First-principles data

DFT (PBEsol) gives a neutral antimony-on-arsenic antisite in ordered Fe2Sb0.5As0.5 (P4mm) (24-atom cell) a density of states within about 0.4 eV of the Fermi energy of 1.009 states/eV per atom, a degree of spin polarisation around EF of -29.98 % and a largest atomic spin magnetic moment of 2.346 μB.
r²SCAN+D3(BJ)-ATM predicts that sulfur substituting for nitrogen (site 1 of 6) in Hf3TaNb2N6 (P3m1) (5.56% S) has a density of states within about 0.4 eV of the Fermi energy of 0.298 states/eV per atom.
PBEsol+D3(BJ) predicts that In2Cu (Fm-3m) (remark: doubtful) has a density of states within about 0.4 eV of the Fermi energy of 0.318 states/eV per atom.
LAK predicts that carbon substituting for nitrogen in CaN2 (I4/mmm) (1 in 16) has a density of states within about 0.4 eV of the Fermi energy of 0.440 states/eV per atom.
DFT (PBEsol) gives substitutional iodine in Se (Pbam) (6.25% I) a density of states within about 0.4 eV of the Fermi energy of 0.485 states/eV per atom.
DFT (PBE) predicts that ordered B3Al0.5In0.5P2As2 (P1) (remark: doubtful: the average over energy may be far from the value at the Fermi level itself, and can even change the other way) has a density of states within about 0.4 eV of the Fermi energy of 0.096 states/eV per atom.
LAK gives ordered In0.5Al0.5As0.5Sb0.5 (R3m) a density of states within about 0.4 eV of the Fermi energy of 0.406 states/eV per atom.
DFT (PBE) gives Cu4MnCdSn2S8 (Amm2) a density of states within about 0.4 eV of the Fermi energy of 0.118 states/eV per atom, a degree of spin polarisation around EF of 0.94 %, a largest atomic spin magnetic moment of 3.995 μB and an excess enthalpy over a mechanical mixture of I-42m Cu2MnSnS4 and I-42m Cu2CdSnS4 of 2.253 meV/atom.
DFT (PBEsol) gives a neutral Ba vacancy in BaSr3 (Fm-3m) (32-atom cell) a density of states within about 0.4 eV of the Fermi energy of 1.374 states/eV per atom.
DFT (PBE) predicts that ordered Ta0.5Nb0.5N (Pmc21) has a density of states within about 0.4 eV of the Fermi energy of 0.352 states/eV per atom, a shear modulus (VRH average) of 64.69 GPa, a VRH-averaged elastic modulus E of 176.1 GPa and a Poisson's ratio (Voigt–Reuss–Hill average) of 0.361.
SCAN gives cobalt substituting for copper in BaYCu2O5 (P4/mmm) (1 in 8) (remark: doubtful: the cells may be in different spin or electronic states, so their differences needn't come from the stated change) a density of states within about 0.4 eV of the Fermi energy of 0.190 states/eV per atom and a total magnetization of the cell of 1.999 μB.
DFT (PBEsol) gives In (I4/mmm) a density of states within about 0.4 eV of the Fermi energy of 0.437 states/eV per atom.
PBE+D3(BJ) predicts that SnSi4C3Ge2 (Cm) has a density of states within about 0.4 eV of the Fermi energy of 0.160 states/eV per atom.
vdW-DF predicts that phosphorus substituting for carbon in Si5C (P3m1) (1 in 4) has a density of states within about 0.4 eV of the Fermi energy of 0.094 states/eV per atom.
revPBE gives C15 CaAl2 (Fd-3m) a density of states within about 0.4 eV of the Fermi energy of 0.493 states/eV per atom.
DFT (PBEsol) predicts that phosphorus substituting for arsenic in ordered Rh2Sb0.5As0.5 (R-3m) (14.3% P) has a density of states within about 0.4 eV of the Fermi energy of 0.427 states/eV per atom.
DFT (PBE) gives Ti3Al8 (C2/m) a density of states within about 0.4 eV of the Fermi energy of 0.541 states/eV per atom.
DFT (PBE) predicts that CoNiAl2 (P4/mmm) has a density of states within about 0.4 eV of the Fermi energy of 0.515 states/eV per atom, a degree of spin polarisation around EF of -0.06 % and a largest atomic spin magnetic moment of 0.566 μB.
AM05 gives Ca2Y2CAs2 (P-6m2) (remark: doubtful: the average over energy may be far from the value at the Fermi level itself, and can even change the other way) a density of states within about 0.4 eV of the Fermi energy of 0.173 states/eV per atom.
DFT (PBEsol) gives a neutral Ge vacancy (site 2 of 2) in Si4CGe3 (Amm2) (32-atom cell) a density of states within about 0.4 eV of the Fermi energy of 0.194 states/eV per atom.
r²SCAN+D3(BJ) predicts that a neutral tantalum vacancy in TaMoS3Se (P3m1) (24-atom cell) has a density of states within about 0.4 eV of the Fermi energy of 0.191 states/eV per atom.
revPBE predicts that VMoCo4 (C2/m) has a density of states within about 0.4 eV of the Fermi energy of 1.319 states/eV per atom, a degree of spin polarisation around EF of -40.07 % and a largest atomic spin magnetic moment of 1.064 μB.
GFN1-xTB (tight binding) gives antimony substituting for germanium (site 2 of 4) in Si8CGe7 (Amm2) (7.14% Sb) a density of states within about 0.4 eV of the Fermi energy of 0.104 states/eV per atom.
DFT (PBEsol) predicts that Ga substituting for Si in orthorhombic PtSi (Pnma) (1 in 16) has a density of states within about 0.4 eV of the Fermi energy of 0.242 states/eV per atom.
DFT-LDA gives Hf6ZrN7 (C2/m) a density of states within about 0.4 eV of the Fermi energy of 0.317 states/eV per atom.
DFT (PBEsol) gives W2Pt3Au3 (P4mm) a density of states within about 0.4 eV of the Fermi energy of 1.406 states/eV per atom.
DFT-LDA gives ordered YTiGe0.5Si0.5 (P4mm) a density of states within about 0.4 eV of the Fermi energy of 1.067 states/eV per atom.
DFT (PBE) gives gallium substituting for silicon in PdNiGeSi (Pmn21) (1 in 8) a density of states within about 0.4 eV of the Fermi energy of 0.309 states/eV per atom.
DFT (PBEsol) predicts that half-Heusler VCoSb (remark: doubtful) has a density of states within about 0.4 eV of the Fermi energy of 1.012 states/eV per atom and a degree of spin polarisation around EF of 82.48 %.
DFT-LDA gives bismuth substituting for niobium in NbWS4 (P-6m2) (1 in 4) a density of states within about 0.4 eV of the Fermi energy of 0.244 states/eV per atom.
DFT (PBEsol) predicts that Ca2N (R-3m) has a density of states within about 0.4 eV of the Fermi energy of 0.305 states/eV per atom.
DFT (PBEsol) predicts that titanium substituting for manganese (site 1 of 2) in Mn3Co3Sn2 (Amm2) (8.33% Ti) has a density of states within about 0.4 eV of the Fermi energy of 1.114 states/eV per atom, a degree of spin polarisation around EF of -33.49 %, a total magnetization of the cell of 43.15 μB and a largest atomic spin magnetic moment of 2.634 μB.